Calculated properties

When a neutral missing bismuth atom in BaPdBi in P6̄m2 is calculated with r2SCAN, the net moment change per monovacancy (ΔM_vac) is 0.00 μB.
When a neutral missing oxygen atom in ZnNiGeO₄ in Pnma is calculated with r2SCAN+U, the net moment change per monovacancy (ΔM_vac) is 0.00 μB.
When a neutral missing nickel atom in Y₃Ni₆Pb₅ in Immm is calculated with r2SCAN, the net moment change per monovacancy (ΔM_vac) is 0.65 μB.
When a neutral missing vanadium atom in SrV₁₀O₁₅ in Cmce is calculated with r2SCAN+U, the net moment change per monovacancy (ΔM_vac) is 1 μB.
We ran r2SCAN on a neutral N vacancy in ZrTaN3 in Ibca and found that its net moment change per monovacancy (ΔM_vac) is 0.00 μB.
We ran r2SCAN on a neutral missing oxygen atom in Ca₂ThHf₆O₁₆ in R3̄ and found that its net moment change per monovacancy (ΔM_vac) is 0.00 μB.
When a neutral missing iron atom in Fe₅Pd₇ in C2/m is calculated with r2SCAN, the net moment change per monovacancy (ΔM_vac) is -2.95 μB.
When a neutral Cd vacancy in zinc-blende CdS in F-43m is calculated with r2SCANh, the net moment change per monovacancy (ΔM_vac) is 0.00 μB.
We ran r2SCAN on a neutral missing tantalum atom in TaRu₃ in P6̄m2 and found that its net moment change per monovacancy (ΔM_vac) is 0.00 μB.
When a neutral Zn vacancy in Ca2Au9Zn3 in C222 is calculated with r2SCAN, the net moment change per monovacancy (ΔM_vac) is 0.00 μB.
We ran r2SCAN+U on a neutral missing oxygen atom in Li₂FeAlO₄ in C222₁ and found that its net moment change per monovacancy (ΔM_vac) is 2 μB.
We ran r2SCAN on a neutral missing iridium atom in Mn₂Ir in Cmcm and found that its net moment change per monovacancy (ΔM_vac) is 0.25 μB.
When a neutral missing silver atom in Ag₂HgSiSe₄ in Pmn2₁ is calculated with r2SCAN, the net moment change per monovacancy (ΔM_vac) is 0.00 μB.
We ran r2SCAN on a neutral missing oxygen atom in Sc₂MoO₆ in P321 (remark: unsure) and found that its net moment change per monovacancy (ΔM_vac) is 0.00 μB.
When a neutral missing tellurium atom in Cs₂CdTe₂ in Ibam is calculated with r2SCANh, the net moment change per monovacancy (ΔM_vac) is 0.00 μB.
We ran r2SCAN+rVV10 on a neutral missing antimony atom in ScSbSe₃ in Pnma and found that its net moment change per monovacancy (ΔM_vac) is 1 μB.
We ran r2SCAN+rVV10 on a neutral missing tellurium atom in ZnBe₄Te₅ in I4̄ and found that its net moment change per monovacancy (ΔM_vac) is 0.00 μB.
When a neutral missing magnesium atom in ordered MgSe₀.₂S₀.₈ in R3̄m is calculated with r2SCAN, the net moment change per monovacancy (ΔM_vac) is 0.07 μB.
We ran r2SCAN on a neutral missing molybdenum atom in Ba₄Mo₃O₁₀ in I4/mmm and found that its net moment change per monovacancy (ΔM_vac) is 3.04 μB.
When a neutral missing strontium atom in Sr₃Ag₄Sn₄ in Immm is calculated with r2SCAN, the net moment change per monovacancy (ΔM_vac) is 0.00 μB.
When a neutral O vacancy in Lu2ZrO5 in Cmcm is calculated with HSE06, the net moment change per monovacancy (ΔM_vac) is 0.00 μB.
We ran r2SCAN on a neutral missing potassium atom in KAu₂Cd₃ in C2/m and found that its net moment change per monovacancy (ΔM_vac) is 0.00 μB.
We ran PBEsol on a neutral Y vacancy in Y3In in P63/mmc and found that its net moment change per monovacancy (ΔM_vac) is 0.00 μB.
We ran r2SCAN+rVV10 on a neutral Te vacancy in chalcopyrite LiInTe2 in I-42d and found that its net moment change per monovacancy (ΔM_vac) is 0.00 μB.